Task: estimate the DD-PBE0 on HSE06 geometries result for a complex of S on the C site and interstitial N in 4H-silicon carbide (space group P6$_3$mc) (4H polytype, charge 0, spin 1/2, on the hexagonal site of C, about C1 symmetry, nucleus: Si with 3 C at 1.84 to 1.88 Å, 1 S at 2.14 Å and 1 Si at 2.63 Å, with the most spin) (remark: this charge is never the stable one; the isotropic part lacks core polarization).
Answer: A$_{iso}$(²⁹Si) -101 MHz and axial component b of the ²⁹Si hyperfine tensor (A∥ = a + 2b) -28.1 MHz